Simulation summary

Ge4SeS3 in P-1, Mg on Ge's site, an ordered alloy, on the 2i site with 3 S neighbours at a mean 2.44 Å / r2SCAN+rVV10 / distance from the Mg atom to its nearest neighbour, S (charge 0): 2.45 Å / displacement of the Mg atom from the lattice site (charge 0): 0.47 Å